lanthanum and chlorine co-doped monoclinic ZrO2 (P21/c) with cation-site and anion-site dopant fractions of 3.12% and 1.56% respectively, stress-free, one quasi-random Zr31LaO63Cl cell
functional: hybrid DFT (HSE06)
remark: not checked against measurements
calculated band gap (counting any defect levels): 5.2 eV

gaseous Co(SiH3)(CO), name: carbonyl(silyl)cobalt
functional: r²SCAN-D4//ωB97X-D3(BJ)
remark: not checked against measurements; the double hybrid and the other functionals disagree
anion vertical detachment energy: 1.93 eV

gaseous LaOF, name: fluorooxolanthanum
functional: ωB97M-V//ωB97X-D3(BJ)
remark: the ion may have a lower form
change in the anion's energy on relaxing from the neutral's geometry: 0.05 eV

β-Si3N4 (P63/m), Y on Si's site, charge +1, spin 1, about Cs symmetry, nucleus: Si with 4 N at 1.69 to 1.78 Å, 1.78 Å from the atom with the most spin
functional: hybrid DFT (HSE06)
remark: the isotropic part lacks core polarization
principal ²⁹Si hyperfine value (smallest in size): 15.5 MHz
principal ²⁹Si hyperfine value (middle in size): 18.6 MHz
principal ²⁹Si hyperfine value (largest in size): 18.9 MHz

Ga2O3 in the amorphous phase, Ga atom (bonded to 5 O at 1.90 to 1.98 Å), defect-free, quenched sample 4
functional: HSE06 on r²SCAN geometries
remark: such values missed their lab check; a learned potential made the glass
quadrupole coupling C_Q of ⁷¹Ga: 31.8 MHz

W vacancy (V_W) in amorphous Ta40W35Si25, mean over sites
functional: DFT (r2SCAN)
remark: not checked against measurements; a learned potential made the glass; only 2 sites gave a value; sites were chosen for an easy hop of the host's atom
formation energy (against bulk W): 1.68 eV

Ru adatom on a free-standing 1H-WS2 monolayer with a V_S2 column vacancy (top and bottom S of the same column missing)
functional: HSE06+rVV10 on r²SCAN+rVV10 geometries
remark: the same calculation in r2SCAN+rVV10 missed its lab check; the saddle is unconfirmed
energy relative to the free atom (at the transition state for passing through): -0.86 eV
energy relative to an adatom on the pristine sheet (at the transition state for passing through): 1.36 eV

amorphous HfO2 with 6.7 OH per nm², reaction O-H* + HfCp2Me2 → O-Hf(C5H5)Me2* + CpH (HfCp2Me2 = bis(cyclopentadienyl)dimethylhafnium) at a full inhibitor layer of butanethiol (bound by BuSH + OH* → C4H9S* + H2O; 3.3 per nm²), 1.19 nm² cell
functional: optB88-vdW//r²SCAN+rVV10
remark: not checked against measurements; a surface atom is drawn up, over an unknown barrier; one patch of a glass that a learned potential made
reaction energy (from the separated reactants to the adsorbed products): 0.79 eV